DFT results

formula; case; method; remark; result
a-InGaZnO4 model prepared by cooling at 3 K/ps; "In atom (bonded to 5 O; 2.61 Å from the defect) at interstitial H (charge +1; as a hydroxyl; nearest metals Zn at 2.5 Å, In at 2.6 Å, Ga at 2.9 Å, Zn at 2.9 Å and Zn at 3.1 Å)"; HSE06 on r²SCAN geometries; "such values missed their lab check, which had only other elements; a learned potential made the glass; includes a lasting rearrangement of the glass"; ¹¹⁵In NQCC (C_Q) -255 MHz
a-In–Ga–Zn–O with cation ratio In:Ga:Zn = 2:1:1; "In atom (bonded to 5 O; to 6 O without the defect; 3.67 Å from the defect) at interstitial H (charge -1; as H on metal; nearest metals Zn at 1.6 Å, In at 1.8 Å, In at 3.2 Å, In at 3.4 Å and Ga at 3.5 Å)"; LAK on r²SCAN geometries; "such values missed their lab check, which had only other elements; a learned potential made the glass; usually not the lowest form at this charge; includes a lasting rearrangement of the glass"; ¹¹⁵In NQCC (C_Q) 352 MHz
a-In–Ga–Zn–O with cation ratio In:Ga:Zn = 10:1:1; "In atom (bonded to 6 O and 1 H; to 6 O without the defect; 2.11 Å from the defect) at interstitial H (charge -1; as H on metal; nearest metals Zn at 1.8 Å, In at 2.0 Å, In at 2.1 Å, Zn at 3.2 Å and In at 3.3 Å)"; HSE06 on r²SCAN geometries; "such values missed their lab check, which had only other elements; a learned potential made the glass; usually not the lowest form at this charge"; ¹¹⁵In NQCC (C_Q) -253 MHz
a-In–Ga–Zn–O with cation ratio In:Ga:Zn = 1:2:1; "In atom (bonded to 4 O and 1 H; to 5 O without the defect; 1.91 Å from the defect) at an O vacancy holding two H (charge 0; as two H on metals; the missing O was bonded to 1 In, 2 Ga and 1 Zn; nearest metals Ga at 1.8 Å, Ga at 2.1 Å, In at 2.1 Å, Zn at 2.6 Å and Zn at 3.6 Å)"; HSE06 on r²SCAN geometries; "such values missed their lab check, which had only other elements; a learned potential made the glass"; ¹¹⁵In NQCC (C_Q) 375 MHz
amorphous In-Ga oxide (In:Ga = 3:1); In atom (bonded to 5 O at 2.07 to 2.27 Å), defect-free, quenched sample 2; LAK on r²SCAN geometries; "such values missed their lab check, which had only other elements; a learned potential made the glass"; ¹¹⁵In NQCC (C_Q) -161 MHz
a-In–Ga–Zn–O with cation ratio In:Ga:Zn = 4:2:3; In atom (bonded to 6 O at 2.14 to 2.45 Å), defect-free, quenched sample 4; HSE06 on r²SCAN geometries; "such values missed their lab check, which had only other elements; a learned potential made the glass; the sign means little, as η is near 1"; ¹¹⁵In NQCC (C_Q) 240 MHz
a-In2O3; "In atom (bonded to 5 O; 2.65 Å from the defect) at interstitial H (charge -1; as a hydroxyl; nearest metals In at 2.6 Å, In at 2.7 Å, In at 2.7 Å, In at 3.2 Å and In at 3.2 Å)"; DFT-r2SCAN; "such values missed their lab check, which had only other elements; a learned potential made the glass; it may ionize in a larger cell; metals trap two of the electrons, and in HSE06 such forms are almost never as stable as charge +1; includes a lasting rearrangement of the glass"; "¹¹⁵In NQCC (C_Q) -307 MHz; EFG tensor asymmetry 0.08"